First-principles data

PET-OMAD-S+D3(BJ) (machine-learned potential) run on ordered In0.375Ga0.625As (space group Pm, No. 6), Ga(In)[0] center (site 3 of 3), 32-atom cell, from the pure elements finished: defect formation energy = -0.24 eV
PET-MAD-S 1.6 (machine-learned potential) run on CaCu2Al2 (space group P4/nmm), neutral N interstitial, 30-atom cell, from the pure elements finished: defect formation energy = -0.55 eV
LDA run on GeSi2Ti6 (space group P31m, No. 157), Va(Ge)[0] center, 54-atom cell, from the pure elements (remark: doubtful: it includes the strain energy of another functional's geometry) finished: defect formation energy = 3.27 eV
vdW-DF3-opt1 run on In2NiY6 (space group P-62m, No. 189), Va(Y)[0] center (14-fold site), 27-atom cell, from the pure elements (remark: doubtful: it includes the strain energy of another functional's geometry) finished: defect formation energy = 2.24 eV
HSE06 run on Ru5Rh (space group P-6m2), neutral N interstitial, 54-atom cell, Rh-rich (remark: doubtful: it includes the strain energy of another functional's geometry) finished: defect formation energy = 1.99 eV
SevenNet-0+D3(BJ) (machine-learned potential) run on Ba3O9Ti2Zr (space group P-3m1, No. 164), F(i)[0] center, 30-atom cell, from the pure elements finished: defect formation energy = 0.98 eV
HSE06 run on K2PdSe2 (space group Immm, No. 71), Va(Se)[0] center, 35-atom cell, from the pure elements finished: defect formation energy = 2.67 eV
PBEsol run on Zr8C4N3O (space group R-3m), neutral N vacancy, 32-atom cell, from the pure elements finished: defect formation energy = 3.32 eV
rev-vdW-DF2 run on Ti2WGe2 (space group P4/mbm), neutral H interstitial, 30-atom cell, from the pure elements (remark: doubtful: it includes the strain energy of another functional's geometry) finished: defect formation energy = -0.39 eV
r2SCAN run on InGa7PSb7 (space group Cm), neutral Ga vacancy (site 7 of 7), 32-atom cell, from the pure elements (remark: doubtful) finished: defect formation energy = 2.33 eV
PBEsol run on Mn2SnF6 (space group P-31m), neutral F vacancy, 27-atom cell, from the pure elements finished: defect formation energy = 4.88 eV
AM05 run on Cr2MnSe4 (space group P-1, No. 2), Se(i)[0] center, 28-atom cell, from the pure elements (remark: doubtful: it includes the strain energy of another functional's geometry) finished: defect formation energy = 2.73 eV